Computed values

| Compound | Space group | Theory | Calculated bandgap energy [eV] |
|---|---|---|---|
| SrIr2O5 | #57 | r²SCAN+rVV10 | 0.00 |
| LiZn3TaN4 | C2/m | r2SCAN | 1.53 |
| Cr2Mo3N6 | #8 | HSE06 | 0.28 |
| YCo3Al2 | #191 | PBEsol | 0.00 |